| Formula | Space group | System | Method | Result |
|---|---|---|---|---|
| lithium nickel silicide LiNi8Si2 | Immm, #71 | double counting: fixed, bands: pbesol, kelvin: 600 | PBEsol+DMFT at 600 K with a fixed double counting, paramagnetic | paramagnet's gap by DMFT 0.0 eV; mass enhancement by DMFT 1.45; electronic heat capacity coefficient γ by DMFT, per formula unit 24.2 mJ/(mol K²); paramagnet's largest lasting local moment along one axis by DMFT 0.14 μB; largest instantaneous local moment along one axis by DMFT 1.00 μB |
| lithium barium copper telluride Li3BaCuTe3 | Pmm2, #25 | (101) surface plane | r2SCAN+rVV10 | surface energy 0.46 J/m2 |
| Sc3Ni5Cu7Cd3 intermetallic | Amm2, #38 | - | r2SCAN+rVV10 | net magnetic moment 0.00 μB/atom |
| calcium iron tantalum nitride Ca2Fe2TaN5 | P1, #1 | - | r2SCAN meta-GGA | net magnetic moment 0.00 μB/atom |
| strontium tantalum phosphide Sr2TaP2 | P-1, #2 | - | r2SCAN meta-GGA | density 4.56 g/cm³; energy above competing phases 127 meV/atom; cohesive energy 4.68 eV/atom; states at Fermi level 0.21 per eV per atom |
| Mn2Co3Be20Al5 intermetallic | I-4m2, #119 | - | r2SCAN meta-GGA | formation energy -0.26 eV/atom |
| titanium technetium oxide Ti2TcO6 | P2/m, #10 | - | HSE06 hybrid DFT | calculated least direct gap 2.32 eV |
| sodium lead nickel oxide Na4PbNiO3 | P4/mmm, #123 | - | r2SCAN meta-GGA | density 5.05 g/cm³; energy above competing phases 185 meV/atom; cohesive energy 3.33 eV/atom; states at Fermi level 0.14 per eV per atom |